antipolar orthorhombic Pbca HfO₂ with a lanthanum cation fraction of 6.25% and a compensating oxygen-vacancy concentration of 1.56% of O sites, clamped to the polar phase's (001) plane at -3% biaxial strain, in its own lowest orientation, one quasi-random Hf30La2O63 cell by r2SCAN+rVV10 => effective coordination number of La 6.4, mean bond length of La 2.376 Å, effective coordination number of Hf 6.7, mean bond length of Hf 2.126 Å, effective coordination number of O 3.4, mean bond length of O 2.129 Å
antipolar orthorhombic (Pbca) ZrO₂ co-doped with 6.25 cat.% La and 6.25 cat.% Ta, clamped to the polar phase's (001) plane at 0% biaxial strain, in its own lowest orientation, one quasi-random Zr28La2Ta2O64 cell by r2SCAN+rVV10 => effective coordination number of La 6.9, mean bond length of La 2.379 Å, effective coordination number of Zr 6.8, mean bond length of Zr 2.151 Å, effective coordination number of Ta 6.8, mean bond length of Ta 2.054 Å